Computed values

formula, space group, system, method, remark, result
tetragonal Sc4IrBi2 (100) surface, "I4/mcm, no. 140", 11.0 Å slab, DFT (r2SCAN), -, theoretical band gap E_g 0.00 eV
Ga2AlAsSb2, Pm, "neutral Al vacancy (next to 1 As and 3 Sb), 24-atom cell", DFT (r2SCAN), -, theoretical occupied-unoccupied gap 0.000 eV
monoclinic Ti10BC5Si4, "P2/m, no. 10", -, hybrid DFT (HSE06), -, density of states within about 0.4 eV of the Fermi energy 0.262 states/eV per atom
Pt2Ag3, I4/mmm, "(101) surface, 5.5 Å film", r²SCAN+SOC, -, electron work function 4.71 eV
monoclinic PtTa2Se6, "C2/m, no. 12", -, DFT (r2SCAN), doubtful: it includes the strain energy of another functional's geometry, formation energy per atom -0.78 eV atom⁻¹
tetragonal Rh2PtIn, "I4/mmm, no. 139", "In_{Pt}^{×} defect, 32-atom supercell", vdW-DF-cx, -, density of states within about 0.4 eV of the Fermi energy 0.986 states/eV per atom
trigonal Cr3N, "P312, no. 149", "Cr_{N}^{×} defect, 24-atom supercell", hybrid DFT (HSE06), -, density of states within about 0.4 eV of the Fermi energy 0.597 states/eV per atom
YRu4As6P6, R-3, -, DFT (r2SCAN), -, theoretical band gap E_g 0.00 eV
monoclinic In2Ga2BAs5, "Cm, no. 8", "Ge_{As} defect (site 2 of 5), 1 in every 15 substituted", PET-MAD-S 1.6 (machine-learned potential), -, substitution energy E_sub 1.01 eV
tetragonal SrLaAs2O8, "I-4, no. 82", -, SCAN, -, density of states within about 0.4 eV of the Fermi energy 0.758 states/eV per atom
TaV2W3, P4/mmm, "(101) surface, 11.8 Å film", r²SCAN+SOC, -, theoretical band gap E_g 0.00 eV
orthorhombic VPt2Pd6, "Fmmm, no. 69", "Cu_{Pt} defect, 1 in every 6 substituted", PET-OMat-S (machine-learned potential), -, substitution energy E_sub 0.02 eV